Simulation summary

| formula | system | theory | remark | result |
|---|---|---|---|---|
| bare CoSi2(111), ending in a Si-Co-Si trilayer | surface Co atom (bonded to 7 Si, and to C of the adsorbate; 0.4 Å below the adsorbate-free surface's top heavy atom) beside reacted CF3 (split into CF2 (on Co and Si) and F (on Si)), coverage 0.91 per nm² | RPBE ΔSCF on r2SCAN+rVV10 geometries | its lab check passed, but had no case like this; its calibration, in a metal, may not carry over; other products may be lower | Co 2p3/2 core-level binding energy relative to EF (calibrated against one experimental peak) 778.57 eV |
| bare alpha-Al2O3 (0001) | Co atom (bonded to 7 C) of intact adsorbed CoCp(CO)2, coverage = 0.73/nm2 | PBEsol ΔSCF on r2SCAN+rVV10 geometries | its lab check passed, but had no case like this; its calibration, in a metal, may not carry over; less sure, as electrons probably drifted into a level that the hole pulls down; less sure for a transition metal in a compound | Co 2p3/2 core-level binding energy (CLBE, from the surface's pre-adsorption vacuum level, aligned to one measured peak) 786.95 eV |
| Co(0001) (clean surface) | surface Co atom (bonded to 9 Co, and to C of the adsorbate; 0.1 Å above the adsorbate-free surface's top heavy atom; one of 2 alike) beside reacted CoCp2 (split into C10H8Co (on Co) and 2 × H (on Co)), coverage = 1.19/nm2 | PBEsol ΔSCF on r2SCAN+rVV10 geometries | its lab check passed, but had no case like this; its calibration, in a metal, may not carry over; other products may be lower; about the mean of a spin-split line | Co 2p3/2 core-level binding energy relative to EF (calibrated against one experimental peak) 778.34 eV |